Simulation summary

Calculations on W$_{2}$MoSi$_{6}$ in C222, No. 21 (+2% biaxial strain in the (001) plane, other dimensions held) with DFT (PBEsol) yield a mean distance to the nearest neighbour of 2.572 Å, a shortest distance from W to its first shell of neighbours of 2.587 Å and a longest distance from W to its first shell of neighbours of 2.717 Å.
With PBE+D3(BJ), we obtain for ordered WS$_{1.5}$Se$_{0.5}$ in P3m1, No. 156 (+2.4% biaxial strain in the (0001) plane, other dimensions held) a mean distance to the nearest neighbour of 2.447 Å, a shortest distance from Se to its first shell of neighbours of 2.541 Å and a longest distance from Se to its first shell of neighbours of 2.541 Å.
With DFT (PBEsol), we obtain for kesterite Cu$_{2}$ZnGeSe$_{4}$ (-2.25% biaxial strain in the (001) plane, other dimensions held) a mean distance to the nearest neighbour of 2.356 Å, a shortest distance from Se to its first shell of neighbours of 2.341 Å and a longest distance from Se to its first shell of neighbours of 2.401 Å.
With r2SCAN meta-GGA, we obtain for Hf$_{2}$Si$_{2}$SO$_{7}$ in Cm, No. 8 (+3.6% shear strain between [100] and [010]) a mean distance to the nearest neighbour of 1.741 Å, a shortest distance from Si to its first shell of neighbours of 1.615 Å and a longest distance from Si to its first shell of neighbours of 1.672 Å.